Crystal & Space group & System & Theory & Remark & top zone-centre optical mode [1/cm] \\
\hline
MoMn5 & C2/m & - & GGA-PBEsol & without LO-TO splitting & 293 \\
Nb2CoAl8 & P4/mmm & - & GGA-PBEsol & without LO-TO splitting & 393 \\
PbZnSeTe & R3m & on the lattice of HgZnSeTe & r²SCAN & without LO-TO splitting & 250 \\
MgZrN2 & R-3m & -2% biaxial strain in the (0001) plane & r²SCAN & without LO-TO splitting & 666 \\